1T-VTe₂ [P3̄m1] by HSEsol => magnetic moment 0.5 μB per atom
Ir-Co-Ni compound Ir₂Co₃Ni₃ [Pmm2], 1/1 superlattice by r²SCAN => magnetic moment 1.2 μB per atom
LaGdTa₂O₈ (lanthanum gadolinium tantalum oxide) [P2], 1/1 superlattice by mBEEF => magnetic moment 0.6 μB per atom
Co-Fe-Al-Ga compound Co₄Fe₂AlGa [P4/mmm], 1/1 superlattice by LDA => magnetic moment 1.2 μB per atom